DFT results

PBEsol on HSE06 geometries gives the Mg_Ga-Va_O complex in β-gallium oxide (charge 0, spin 1/2, on the O site with 3 Ga at a mean 1.91 Å and the Ga site with 6 O at a mean 2.00 Å, about C1 symmetry, nucleus: Ga with 5 O at 1.91 to 1.98 Å, 3.52 Å from the atom with the most spin) (remark: this charge is never the stable one; the isotropic part lacks core polarization) an A_iso(⁶⁹Ga) of 121 MHz and an axial hyperfine coupling constant b of ⁶⁹Ga (with A∥ = a + 2b) of 6.78 MHz.
ωB97M-V//ωB97X-D3(BJ) gives TiCl4 + (CH3)3CNH2 → Ti((CH3)3CNH)Cl3 + HCl (protonolysis, gas phase) (remark: this method missed its lab check on transition metals' reaction enthalpies) an enthalpy change of the reaction at 298 K of 31.3 kJ/mol, a Δ_rG(100 °C, 1 bar) of 35.1 kJ/mol, a Δ_rG(200 °C, 1 bar) of 36.7 kJ/mol, a Δ_rG(300 °C, 1 bar) of 38.3 kJ/mol and a Δ_rG(400 °C, 1 bar) of 39.8 kJ/mol.
r2SCAN on r2SCAN+rVV10 geometries predicts that a surface Rh atom (bonded to 9 Rh, and to C of the adsorbate; 0.1 Å above the adsorbate-free surface's top heavy atom) beside intact adsorbed CF3COOH on clean (111) surface of rhodium (coverage 1.01 per nm²) has a Bader charge on Rh in the ground state of 0.04 e and a Bader atomic charge q(Rh) in the core-hole final state, hole charge counted of -0.09 e.
RPBE//rev-vdW-DF2 gives the reaction Al(N(CH3)2)F* → AlF* + N(CH3)2* on Al/Rh-terminated RhAl(110) (remark: this method puts whole depositions too far uphill) a ΔE of reaction with adsorbates at infinite separation of 0.56 eV.
RPBE + defect scattering theory predicts that N_i in cubic AlOs (Pm-3m, cubic) (remark: not checked against measurements; spin-orbit coupling would change it) has a dρ_0/dc (c → 0) of 3.61 μΩ cm per at.%.
rev-vdW-DF2//r2SCAN+rVV10 predicts that the reaction ZnCl* + F* + SiCl4(g) → ZnCl2* + SiFCl3(g) at the added Zn atom (originally bonded to 5 F) on (110) surface of ZnF2 with one extra ZnF2 unit (1.65 nm² cell) (remark: not checked against measurements) has a ΔE of ligand uptake of -0.82 eV.
ωB97M-V//ωB97X-D3(BJ) gives gaseous AlH2 (name: aluminium dihydride) an Al 3p character of the vertically ionized orbital of 52 %, an Al 3s character of the vertically ionized orbital of 24 %, a H 1s character of the vertically ionized orbital of 17 %, a proportion of the orbital vacated on vertical ionisation lying outside the occupied shells of the free atoms of 7 % and a root-mean-square radius of the orbital emptied on vertical ionisation of 1.7 angstrom.
optB88-vdW//r2SCAN+rVV10 gives the reaction MoO2Cl2 → MoO2Cl* + Cl* on bare TiC(100) (1.21 nm² cell) (remark: r2SCAN+rVV10 missed its lab check on barriers; the saddle may be that of another motion) a reaction barrier from the adsorbed state of 1.05 eV and an E_TS relative to the separated reactants of -2.34 eV.